orthorhombic Hf0.5Zr0.5O2(100) on amorphous SiO2, O atom (bonded to 1 Si at 1.64 Å, 1 Hf at 2.15 Å and 1 Zr at 2.21 Å; 3.0 Å from the defect's centre; 0.1 Å into the orthorhombic Hf0.5Zr0.5O2 from the interface) at an O vacancy with added F (charge +1; 0.7 Å into the orthorhombic Hf0.5Zr0.5O2 from the interface) in a stack by HSE (remark: one small model of the interface; the alloy is an ordered stand-in) → intrinsic-atomic-orbital (IAO) charge of O (ground state) -0.85 e